Computed values

Within r2SCAN, ordered CuIn₀.₅Al₀.₅Se₂ in No. 82 is found to have an E_f of -0.66 eV/atom.
Mg₂SnSe₄ in No. 62 was studied in r2SCAN, where its E_f equals -1.02 eV/atom.
rock-salt calcium oxide in No. 225 was studied in r2SCAN, where its E_f equals -3.23 eV/atom. Experimentally, it has a formation enthalpy of -635.5 kJ/mol (298.15 K).
MoGaGe in No. 43 was studied in r2SCAN, where its E_f equals -0.13 eV/atom.
Within r2SCAN, Zr₂CN in No. 166 is found to have an E_f of -1.53 eV/atom.
Sc₃PtAl₃Si₂ in No. 189 was studied in r2SCAN, where its E_f equals -0.93 eV/atom.
Within rev-vdW-DF2, hexagonal antiperovskite Ba3SbN in P63/mmc is found to have an E_f of -0.99 eV/atom.
Ba₃Al₂P₄ in No. 15 was studied in r2SCAN, where its E_f equals -1.18 eV/atom.
Within r2SCAN+rVV10, RbF·H₂O in No. 62 is found to have an E_f of -1.84 eV/atom.
Within r2SCAN, BaZr₂O₅ in No. 12 is found to have an E_f of -3.56 eV/atom.
Within r2SCAN, LiBaYTe3 in Cmcm is found to have an E_f of -1.75 eV/atom.
SrMg2O3 in P-3m1 was studied in r2SCAN, where its E_f equals -2.79 eV/atom.
Co₅Ru₂Si in No. 55 was studied in r2SCAN, where its E_f equals 0.01 eV/atom.
Cu₃Ag₂ in No. 139 was studied in r2SCAN, where its E_f equals 0.07 eV/atom.
Within r2SCAN, NiAuIn₄ in No. 123 is found to have an E_f of -0.25 eV/atom.
ZnIn₂SnSb₄ in No. 121 was studied in HSE06+D3, where its E_f equals -0.08 eV/atom.
Cu₂MgSiSe₄ in No. 31 was studied in HSEsol, where its E_f equals -0.70 eV/atom.
La₃ZrO in No. 221 was studied in r2SCAN+rVV10, where its E_f equals -1.17 eV/atom.
Within r2SCAN+rVV10, Y₄Te₂SeS₄ in No. 12 is found to have an E_f of -2.06 eV/atom.
Within r2SCAN+rVV10, Hf2Sb3Te in P21/m is found to have an E_f of -0.50 eV/atom.
Within HSE06, AgZn2BO4 in I-42m is found to have an E_f of -1.54 eV/atom.
Within r2SCAN, mercuric oxide (HgO) in No. 186 is found to have an E_f of -0.23 eV/atom. Experimentally, HgO (red, Pnma) has a formation enthalpy of -90.71 kJ/mol, or -0.4701 eV/atom (298 K).
β-bismuth tantalate was studied in r2SCAN, where its E_f equals -2.42 eV/atom.
Ca2Pd6As2P3 in I4/mmm was studied in r2SCAN, where its E_f equals -0.75 eV/atom.
Ta₄MoC₄ in No. 87 was studied in r2SCAN, where its E_f equals -0.62 eV/atom.
hexagonal magnesium boron nitride was studied in HSE06, where its E_f equals -0.90 eV/atom.
Within HSE06, Ga4GeSb2Te in I-42m is found to have an E_f of -0.25 eV/atom.
Within PBEsol, Sr₃Ni₄In₄ in No. 217 is found to have an E_f of -0.31 eV/atom.
LuCuO2 in R-3m was studied in r2SCAN+U, where its E_f equals -2.66 eV/atom.
Th2AsN2 in P-3m1 was studied in rev-vdW-DF2, where its E_f equals -1.58 eV/atom.
Within r2SCAN+rVV10, SiSe in Cmc21 is found to have an E_f of -0.33 eV/atom.
Within r2SCAN, LaZnC in No. 12 is found to have an E_f of -0.34 eV/atom.